crystal  symmetry  theory  result
Ba1 Hf1 S3  R3̄  HSE  calculated lowest direct bandgap 3.53 eV; bandgap calculated with spin–orbit coupling (SOC) 3.45 eV; calculated direct band gap with SOC 3.51 eV
B1 Pd6 Sc2  R3̄m  r²SCAN  Pd NQCC (absolute value) 92.7 MHz; highest-frequency Pd NQR line 25.1 MHz; zz component of the B electric-field-gradient tensor in its principal axis system -0.37 ×10²¹ V/m²; EFG asymmetry parameter η at the B site 0.00; B NQCC (absolute value) 0.368 MHz; highest-frequency B NQR line 0.184 MHz